a-InGaZnO4 at a low density of 5.24 g/cm³, In atom (bonded to 5 O; 3.51 Å from the defect) at interstitial H (charge -1; as H on metal; nearest metals Zn at 1.7 Å, Zn at 1.8 Å, Ga at 3.3 Å, In at 3.5 Å and In at 3.6 Å) by r²SCAN (remark: not checked against measurements; a learned potential made the glass; usually not the lowest form at this charge; includes a lasting rearrangement of the glass; without the cell's charged background, about 0.2 eV higher per unit of positive charge; with the core hole its sign may differ) -> In 1s XPS binding energy shift (initial-state approximation) referenced to the mean of all In sites in the defect-free film -0.19 eV, In 1s BE shift (initial state only, same atom, defective minus pristine) 0.09 eV